Calculated properties

Compound & Symmetry & System & Functional & Remark & Result & observed \\
\hline
Ba₂CuNiO₄ & C2/m & -1% biaxial strain in the (001) plane & r2SCAN meta-GGA & - & maximum local spin moment 0.563 μB; strain energy Es 1.996 meV per atom; mean in-plane stress σ∥ (positive = tensile) -2.037 GPa & - \\
spinel Ni₂GeO₄ & - & at 4 GPa & MS-B86bl & - & maximum local spin moment 1.651 μB & Ni2GeO4 (spinel, Fd-3m) at ambient pressure: ordered moment 2.2 μB (for Ni, neutron diffraction) \\
Rb2VMnF6 & Fm-3m & - & DFT (PBEsol) & - & maximum local spin moment 4.364 μB & - \\
CuCd2As2O8 & P-1 & - & r2SCAN meta-GGA & - & maximum local spin moment 0.694 μB & - \\
GdTaO4 & P2/c & +2% biaxial strain in the (001) plane & rev-vdW-DF2+U & - & maximum local spin moment 6.844 μB & - \\
stannite-type CuMn₂InSe₄ & - & -0.75% biaxial strain in the (001) plane & DFT (PBEsol) & - & maximum local spin moment 3.991 μB; strain energy Es 0.410 meV per atom; mean in-plane stress σ∥ (positive = tensile) -0.372 GPa & - \\
ZnFeP₂O₇ & P1 & - & HISS & - & maximum local spin moment 3.538 μB & - \\
TiIrCoAl & F-43m & - & DFT-LDA & doubtful: the smearing may have much effect on the result & maximum local spin moment 0.576 μB & - \\
BaCrF₆ & R3̄m & - & HSEsol & - & maximum local spin moment 2.005 μB & - \\
CsCuAlF₆ & C2 & on the lattice of CsAgAlF6 & DFT (PBEsol) & - & maximum local spin moment 0.712 μB & - \\
Ge₂MnSe₄ & R3̄m & at 1 GPa & rVV10 & - & maximum local spin moment 2.959 μB & - \\
PbRuTeO6 & P312 & -1% biaxial strain in the (0001) plane & DFT-LDA & - & maximum local spin moment 1.354 μB & - \\